| crystal | symmetry | system | method | remark | result |
|---|---|---|---|---|---|
| amorphous In-Ga-Zn oxide (In:Ga:Zn = 3:2:1) | - | O atom (neighbours Ga at 1.88 Å (which has 4 O), In at 2.30 Å (6 O), In at 2.36 Å (6 O), In at 2.54 Å (6 O); H at 2.13 Å; 2.13 Å from the defect) at interstitial H (charge 0; as H on metal; nearest metals Ga at 1.9 Å, In at 2.4 Å, In at 2.5 Å, In at 2.6 Å and Ga at 2.9 Å) | LAK on r2SCAN geometries | a learned potential made the glass; this form is never the stable one in HSE06 | l = 0 component of the spin population in the atom's PAW augmentation sphere 0.006 electrons; spin-up minus spin-down p occupancy of the atom's PAW sphere 0.180 electrons |
| carbon | Fd-3m, cubic | complex formed by a carbon vacancy and substitutional oxygen, charge -1, spin 3/2, about Cs symmetry, nucleus: O with 2 C at 1.42 Å, part of the defect, 2.05 Å from the atom with the most spin | r2SCAN on HSE06 geometries | the ground state is unsure; in a test radical the isotropic part was over 25% off the all-electron value | isotropic hyperfine interaction with the oxygen-17 nucleus -53.9 MHz; uniaxial hyperfine constant b of the oxygen-17 nucleus (A∥ = a + 2b) -6.47 MHz |
| individual V atom on a free-standing 1H-MoS2 membrane with a hole of one Mo atom and the six S atoms bonded to it | - | where the atom settles on the sheet | r2SCAN+rVV10 | - | Bader charge of V 0.82 e; site-projected moment of V (Hirshfeld scheme) 2.52 Bohr magnetons; total magnetic moment 1 Bohr magnetons; nearest-neighbor V–Mo distance 3.00 Å |
| gaseous dmbd | - | name: 2,3-dimethyl-1,3-butadiene | PBE0-D3(BJ)//ωB97X-D3(BJ) | - | vertical IE 8.52 eV; adiabatic IP 8.25 eV |
| gas-phase dissociation Si(OH)(OMe)3 → Si(OH)(OMe)2 + OCH3 | - | - | r2SCAN-D4//ωB97X-D3(BJ) | not checked against measurements | bond dissociation energy at 0 K 4.95 eV |
| NH2/NH-terminated amorphous Si3N4 (4.3 NH2/nm², 4.3 NH/nm²) | - | reaction [C2H3O2]* + Ru(dmbd)(CO)3 → [C2H3O2]Ru(dmbd)(CO)2* + CO (Ru(dmbd)(CO)3 = tricarbonyl(2,3-dimethylbutadiene)ruthenium) at a full inhibitor layer of acetic acid (bound by AcOH + NH2* → C2H3O2* + NH3; 4.3 per nm²), less one molecule per cell,, 10 Pa gas pressure, 1.16 nm² cell | transition-state theory on r2SCAN+rVV10 | not checked against measurements; an unconfirmed saddle; its edge-sharing tetrahedra may be unusually reactive; one patch of a glass that a learned potential made; the slab has a lower form; with estimated vibrations | base-10 logarithm of the per-site net rate in s⁻¹ at 150 °C, assuming no competing reactions -16.0; base-10 logarithm of the per-site net rate in s⁻¹ at 250 °C, assuming no competing reactions -13.6; base-10 logarithm of the per-site net rate in s⁻¹ at 350 °C, assuming no competing reactions -11.9 |
| SrPdGa3 | Cmcm, orthorhombic | relaxed using the r2SCAN functional, c the shortest axis and b the longest | PBEsol | - | specific Sharvin conductance, (111) plane 0.386 ×10¹⁵ S/m² |
| SiH2CH3 adsorbed on Si-terminated NbSi2(10-12) | - | - | rev-vdW-DF2 | this method missed its lab check | formation energy E_f with respect to gaseous CH4, SiH4 and H2 -0.85 eV |
| a free-standing (010) film of 8 cation layers cut from non-polar orthorhombic (Pbcn) HfO2 | - | indexed on a 4.9 × 5.7 × 5.2 Å cell, bare | r2SCAN on r2SCAN+rVV10 geometries | not checked against measurements | surface energy γ (mean of both faces) 1.53 J/m^2; relative energy with the bulk monoclinic (P21/c) phase set to zero 397.4 meV per cation; relative energy of the parent bulk polymorph, referenced to bulk monoclinic P21/c 92.7 meV per cation; magnitude of the vacuum-level offset between the two faces 0.00 eV |
| amorphous SiBCN with 8% H (modelled as Si28B24N54C8H10) | - | reaction Si-N + NH3 → Si-NH2 + H-N of one molecule with one Si-N bond, at one 1.67 Å bond picked as typical, with the attacked Si bonded to 3 N and 1 C, and the leaving N to 3 Si at angles of 124° and 140° to the bond, in the product | r2SCAN+rVV10 | the glass is a bond-switching model; other bonds change too; the attacked bond doesn't fully break | q_Bader(attacked Si) 3.02 e; leaving N Bader charge -2.06 e; net Bader charge on the reacting molecule's N -1.58 e; Bader charge of the transferred hydrogen 0.45 e |
| hydroxylated (101) face of α-cristobalite SiO2 with 4.9 OH nm⁻² present as single silanols | - | band of the antisymmetric C-H stretch of CH3 bonded to C (2 modes per cell) at the reacting site after the step O-H* + Ru(EtCp)(dmpd) → O-Ru(EtCp)* + Hdmpd (dmpd = 2,4-dimethylpentadienyl), slab model with a cell area of 1.6 nm² | PBEsol | such values missed their lab check in r2SCAN+rVV10; the product may have lower forms | intensity-weighted harmonic frequency ΣI_iω_i/ΣI_i 3034 cm⁻¹ |
| oxygen vacancy near the a-La2O3/a-HfO2 interface | - | z = 3.5 Å into a-La2O3 (z = 0 at interface 2), bonding neighbors: 4 La | HSE06 | one site in one model; a nearby site is lower; a lower state of another sort isn't counted; not converged with the cell's size; a lower structure may be missing; this method missed its lab check; includes rebonding | ε_vert(+2→+1) − E_VBM(a-La2O3) 4.72 eV; E_rel (q: +2 → +1, after the vertical transition) 1.07 eV; ε_vert(+1→+2) − E_VBM(a-La2O3) 2.49 eV; E_rel (q: +1 → +2, after the vertical transition) 1.16 eV; mass-weighted displacement ΔQ between charge states +2 and +1 11.2 amu^½ Å |
| dissociative electron ionisation of an isolated RhOBr molecule giving neutral RhO, Br⁺ and 2 outgoing electrons | - | - | ωB97M-V//ωB97X-D3(BJ) | not checked against measurements | minimum energy thermochemically required for the reaction at 0 K 14.35 eV |
| bare NiSi (010) substrate (Pnma axes, b < a, c) | - | C atom (in C4F6, which has no bond to the surface; bonded to 2 F and 2 C; one of 2 alike) of reacted octafluorocyclobutane (split into C4F6 (with no bond to the surface) and 2 × F (on Si)), adsorbed at an areal density of 0.89/nm² | PBEsol ΔSCF on r2SCAN+rVV10 geometries | not checked against measurements; the thin slab distorts; the surface is metastable, as it has a lower form; other products may be lower; a charge-transfer final state, so the main line may lie higher | core-level C 1s binding-energy shift (relative to C bonded to 2 F and 2 C in gaseous C4F8, after adding the adsorbate-free surface's work function) -1.97 eV |
| SnF4 bulk | I4/mmm | etch reaction SnF4(s) + 3 CH4(g) → SnF(CH3)3(g) + 3 HF(g) | rev-vdW-DF2//r2SCAN+rVV10 | only r2SCAN+rVV10 has a lab check's verdict | total reaction energy per atom removed 3.38 eV |
| Si on C's site near the interface of SiO2 on 4H-SiC(1-100) | - | 0.2 Å into the amorphous SiO2 from interface 1, at a site bonded to 1 O + 3 Si | HSE06 | one site in one model; this method missed its lab check | ε(+1/0) − E_VBM, 4H-SiC 0.50 eV; (+1/0) level below EC of 4H-SiC 2.63 eV; (+1/0) charge transition level above the VBM of amorphous SiO2 2.66 eV; Ec − E(+1/0), amorphous SiO2 4.82 eV |
| dissociation of adsorbed TaF3 into TaF2* and F* on Si-terminated TaSi2(10-12) | - | - | harmonic transition-state theory on RPBE//rev-vdW-DF2 | - | log10 kf(200 °C) in s⁻¹ 9.3; log10 kf(300 °C) in s⁻¹ 10.0; log10 kf(400 °C) in s⁻¹ 10.5; log10 of the reverse reaction rate per site in s⁻¹ at unit coverages and 300 °C 5.7; log10 of the fraction of gas-phase collisions with the surface that lead to reaction at 300 °C 0.0 |
| bixbyite indium(III) oxide | - | carbon-for-indium substitution, 24d Wyckoff site, 6 O neighbors at an average of 2.19 Å, most favourable growth conditions, Δμ_C = 0 eV and Δμ_In = -1.57 eV relative to the elemental phases | r2SCAN with HSE06 band edges + a hydrogenic model with r2SCAN's band mass | not checked against measurements | E_form at the VBM (q = 0) 2.39 eV |
| amorphous InGaZnO4 | - | O atom (bonded to 2 Ga and 2 Zn; 3.74 Å from the defect) at an O vacancy holding one H (charge +1; as H on metal; the missing O was bonded to 1 In, 1 Ga and 1 Zn; nearest metals Ga at 2.0 Å, In at 2.3 Å, Zn at 2.5 Å, Ga at 2.8 Å and Ga at 3.2 Å) | LAK on r2SCAN geometries | such values missed their lab check; a learned potential made the glass | ¹⁷O C_Q -2.85 MHz |
| acid dissociation [La(OH)3(H2O)4] ⇌ [La(OH)4(H2O)]⁻ + H⁺ + 2 H2O in water | - | - | LC-ωPBE-D3(BJ)/SMD//B3LYP-D4 with no outer waters and a literature proton hydration energy | the same calculation in ωB97M-V/SMD missed its lab check; the method's mean absolute error on like measurements is 4.1 log units | negative base-10 logarithm of the acid dissociation constant at 25 °C 11.2 |
| C–Nb pair (neutral atoms, isolated) | - | pair energy minus the sum of the isolated-atom energies, lowest state found | scalar-relativistic r2SCAN | not checked against measurements | V(r = 0.125 Å) 11345.6 eV; V(r = 0.15 Å) 8191.0 eV; V(r = 0.2 Å) 4793.8 eV; V(r = 0.25 Å) 3102.2 eV; V(r = 0.3 Å) 2065.5 eV; V(r = 0.35 Å) 1410.5 eV |
| K–K pair (neutral atoms, isolated) | - | pair energy minus the sum of the isolated-atom energies, lowest state found | scalar-relativistic LDA | not checked against measurements | V(r = 1.1 Å) 66.51 eV; V(r = 1.2 Å) 47.92 eV; V(r = 1.3 Å) 34.47 eV; V(r = 1.4 Å) 24.88 eV; V(r = 1.5 Å) 17.88 eV; V(r = 1.6 Å) 12.77 eV |
| Zn–C2H5 bond cleavage in adsorbed Zn(C2H5) to give adsorbed fragments on Rh(111) | - | - | RPBE//rev-vdW-DF2 | this method puts whole depositions too far uphill | ΔE_rxn (species adsorbed separately) 0.35 eV |
| antiparallel bilayer PtS2 with AbC AcB stacking | - | P = 4 GPa along the layer normal, ABC notation starting at the bottom, uppercase for anion sites | rev-vdW-DF2 | not checked against measurements | valence band maximum with respect to the top-surface vacuum level -5.744 eV; E_CBM − E_vac (top side) -4.892 eV |